- reaction Ti(CH3CH(CH3)O)2* + H* → Ti(CH3CH(CH3)O)* + CH3CH(CH3)OH* on Si-terminated C49-TiSi2(021) (axes a < c < b): harmonic transition-state theory on RPBE//rev-vdW-DF2 (remark: only an estimate, as no saddle converged) log₁₀(k_−1/s⁻¹), reverse step, per site with θ = 1 for each reacting adsorbate, T = 300 °C 7.9
- gaseous IrO⁺, quintet, cation of: iridium monoxide: B2GP-PLYP-D3(BJ)//ωB97X-D3(BJ) (remark: the triplet is spin-contaminated, so the true gap may differ much) electronic energy of the S = 1 state relative to the S = 2 state 0.33 eV
- an O vacancy in amorphous In-Ga oxide (In:Ga = 1:5), mean over sites, Fermi level at the conduction band minimum, against ½O2: HISS (remark: a learned potential made the glass; not checked against measurements) defect formation energy, q = +2 5.32 eV, defect formation energy, q = 0 4.24 eV
- amorphous Al2O3 with 7.2 OH/nm², reaction OH* + nPrCOOH → C4H7O2* + H2O (nPrCOOH = butanoic acid), surface cell area 1.11 nm²: r2SCAN+rVV10 (remark: not checked against measurements; one patch of a glass that a learned potential made; the slab has a lower form) ΔEr for forming the adsorbed products from the non-interacting reactants -1.15 eV, reaction energy between isolated reactants and isolated products, surface annealed -0.92 eV
- antipolar orthorhombic (Pbca) Hf0.5Zr0.5O2 with Al on 12.5% of the cation sites and compensating vacancies on 3.12% of the O sites, stress-free, one quasi-random Hf14Zr14Al4O62 cell: r2SCAN (remark: not checked against measurements) pseudocubic short-axis length 4.995 Å, pseudocubic lattice parameter bpc, with apc ≤ bpc ≤ cpc 5.049 Å, long-axis lattice parameter of the pseudocubic cell 5.188 Å
- polar orthorhombic HfO2 containing Si on 6.25% of the cation sites in a planar arrangement, adjacent cation planes normal to the b axis being filled in turn, σ = 0, Hf30Si2O64 simulation cell, monodomain, direction 1 = longest axis, direction 3 = +P defined from the fluorite structure: PBEsol (remark: not checked against measurements; linear only in small strains) piezoelectric stress constant e33 -1.73 C/m², piezoelectric stress constant e31 -2.16 C/m², piezoelectric stress constant e32 -1.52 C/m², piezoelectric stress constant e15 -0.48 C/m², piezoelectric stress constant e24 0.66 C/m²
- Re(0001) with 3.8 Cl per nm² on its terrace, etch step *ReCl + *Cl → ReCl2(g) (the Re is an adatom, and takes Cl from the terrace), 1.05 nm² cell: r2SCAN+rVV10 (remark: the open-shell product is less sure) zero-point energy correction to the reaction energy, products separated -0.03 eV
- gaseous WOBr3, name: tribromooxotungsten: ωB97X-D3(BJ) ZPVE 0.155 eV, lowest vibrational frequency in the harmonic approximation 41 cm^-1, highest harmonic frequency 1088 cm^-1
- orthorhombic Pca2₁ Hf0.5Zr0.5O2, lattice-matched to the polar phase's (001) plane under +3% biaxial strain, own minimum-energy orientation, cation disorder from a single Hf16Zr16O64 SQS: r2SCAN+rVV10 (remark: not checked against measurements) pseudocubic short-axis length 4.951 Å, pseudocubic lattice parameter bpc, with apc ≤ bpc ≤ cpc 5.191 Å, long-axis lattice parameter of the pseudocubic cell 5.408 Å
- reaction Rh(Cp)* + H* → Rh* + CpH* on Si-terminated MnP-type RhSi(011) (axes b < a < c): rev-vdW-DF2 (remark: this method missed its lab check; the path may rise further; only an estimate, as no saddle converged) E_act vs. separately adsorbed reactants 2.28 eV
- bare Mo(110), reaction [C4H7O]* + Ru(EtCp)2 → EtCp* + [C4H7O]Ru(EtCp)* (Ru(EtCp)2 = bis(ethylcyclopentadienyl)ruthenium) at a full inhibitor layer of butanal (bound by butanal → C4H7O* + ½ H2; 5.9 per nm²), less one molecule per cell,, 1.54 nm² cell: optB88-vdW//r2SCAN+rVV10 (remark: not checked against measurements; from a constrained structure, not a true saddle) ETS relative to the separated reactants 5.39 eV, energy barrier with respect to the adsorbed state 6.29 eV
- Si–N bond rupture upon HF attack on the silicon nitride model compound Si(NHSiH3)2(NH2)-NHSiH3 in aqueous media, 3 extra explicit H2O, [etchant] = 1 M, associative pathway: ωB97M-V/C-PCM//B3LYP-D4 (remark: this method missed its lab check; the change with temperature is unreliable; probably overstates the barrier, as another protonated group would leave first; ωB97M-V's Si-N barriers are far below those from measured etch rates) per-bond log10 TST rate (rate in s⁻¹) for 1 M etchant at T = 80 °C 2.5
- gaseous InMe2(CF3), name: dimethyl(trifluoromethyl)indium: binary-encounter-Bethe (BEB) theory on Hartree-Fock orbitals with an ωB97M-V threshold (remark: not checked against measurements) total ionisation cross section σ_ion for 70 eV electrons 13.3 Å², total ionisation cross section σ_ion for 100 eV electrons 13.6 Å², total ionisation cross section σ_ion for 200 eV electrons 11.8 Å², total ionisation cross section σ_ion for 500 eV electrons 7.48 Å², total ionisation cross section σ_ion for 1000 eV electrons 4.70 Å²
- a 2-atom Cu cluster on chlorinated monoclinic HfO2(-111), with 2.3 terminal Cl and 6.9 bridging Cl per nm², lowest form found, including any reaction with the surface: rev-vdW-DF2 (remark: the same calculation in r2SCAN+rVV10 missed its lab check; it reacts with the surface, and a lower structure may well be missing) cluster binding energy per atom vs. separated adatoms on the surface (positive = bound) 0.13 eV, E_f/atom, referenced to the bulk metal 1.78 eV, binding energy per atom relative to free atoms (positive = bound) 1.82 eV
- non-crystalline In–Ga–Zn oxide with [In]:[Ga]:[Zn] = 2:1:2, Ga atom (with a share of the trapped electrons; neighbours O at 1.86, 1.87 and 1.96 Å; nearest metal Zn at 2.47 Å; 4.33 Å from the defect) at an O vacancy holding one H (charge -1; as H on metal; the missing O was bonded to 2 In and 2 Zn; nearest metals Zn at 2.0 Å, In at 2.1 Å, In at 2.3 Å, Zn at 2.4 Å and Ga at 2.7 Å): r2SCAN (remark: such values missed their lab check; a learned potential made the glass; it may ionize in a larger cell; metals trap two of the electrons, and in HSE06 such forms are almost never as stable as charge +1) ⁷¹Ga quadrupole coupling constant (C_Q) -26.6 MHz, ηQ 0.73
- the gas-phase ligand exchange SiCl4 + Si2H6 → SiHCl3 + SiH3SiH2Cl: ωB97M-V//ωB97X-D3(BJ) Eckart tunnelling factor κ at 100 °C for the highest TS 1, Eckart tunnelling factor κ at 200 °C for the highest TS 1, Eckart tunnelling factor κ at 300 °C for the highest TS 1, Eckart tunnelling factor κ at 400 °C for the highest TS 1
- gas-phase dissociative electron attachment e⁻ + AlH(NMe3) → AlH⁻ + NMe3: B2GP-PLYP-D3(BJ)//ωB97X-D3(BJ) (remark: not checked against measurements) reaction threshold energy from thermochemistry at 0 K 0.61 eV
- gas-phase dissociation Mo(EtCp)(NO) → Mo(EtCp) + NO: ωB97M-V//ωB97X-D3(BJ) (remark: not checked against measurements; a ground state's spin is unsure) 0 K bond dissociation energy 3.25 eV
- an O vacancy holding one H in amorphous In-Zn oxide (In:Zn = 1:1), Fermi level at the conduction band minimum, against ½O2 and ½H2: DD-PBE0 (remark: a learned potential made the glass; not checked against measurements; some of its traps are shallow in r2SCAN, and may ionise in a larger cell) site-to-site variation (standard deviation) of ΔHf for the defect with charge -1 0.75 eV
- Σ27 (552)[1-10] symmetric tilt grain boundary in bcc Nb: PBEsol (remark: the same calculation in r2SCAN missed its lab check) interfacial energy of the grain boundary 1.312 J/m²
- step in which adsorbed Ta(CH3)3Cl2 and adsorbed Al(CH3)2 react to give adsorbed Ta(CH3)3Cl and adsorbed Al(CH3)2Cl on Al-terminated Al3Ta(110): RPBE//rev-vdW-DF2 (remark: an adsorbed state has a lower form, perhaps behind a barrier; only an estimate, as no saddle converged) E_act vs. separately adsorbed reactants 0.56 eV
- amorphous In-Zn oxide (In:Zn = 1:2), In atom (neighbours O at 2.04, 2.08, 2.19, 2.19 and 2.24 Å; nearest metal Zn at 3.03 Å; 2.77 Å from the defect) at interstitial H (charge +1; as a hydroxyl; nearest metals Zn at 2.5 Å, In at 2.5 Å, In at 2.7 Å, In at 2.7 Å and In at 2.8 Å): r2SCAN ΔSCF (remark: not checked against measurements; a learned potential made the glass; without the cell's charged background, about 0.2 eV higher per unit of positive charge) ΔBE(In 3d) relative to the In mean in the defect-free film -0.02 eV
- Ni(PF3)4/Cu(111), clean surface, adsorbed as the whole molecule, 1.14 per square nanometre: rev-vdW-DF2 (remark: the same calculation in r2SCAN+rVV10 missed its lab check; at best metastable, as a reacted form is lower in r2SCAN+rVV10) E_slab+ads − E_slab − E_ads,free -0.46 eV
- non-crystalline In–Ga–Zn oxide with [In]:[Ga]:[Zn] = 2:1:1, O atom (bonded to 1 In, 2 Ga and 1 Zn; 3.28 Å from the defect) at an O vacancy (charge 0; the missing O was bonded to 2 Ga and 1 Zn; nearest metals Zn at 1.5 Å, Ga at 1.6 Å, Ga at 2.3 Å, Ga at 2.5 Å and Ga at 3.4 Å): r2SCAN (remark: such values missed their lab check; a learned potential made the glass) ¹⁷O QCC (C_Q) -1.57 MHz, ηQ 0.61